Calculated properties

| crystal | symmetry | system | theory | result |
|---|---|---|---|---|
| TiW8 | I4/mmm, #139 | - | EAM (force field) | bulk modulus B0 275 GPa |
| As4Ga5InP2 | Pmm2, #25 | neutral Ga antisite on the P site (GaP) (site 2 of 2), supercell of 24 atoms | r²SCAN | avg. 1NN radial relaxation around the defect (+ outward, − inward) 0.069 Å; largest atomic shift in the host crystal 0.074 Å |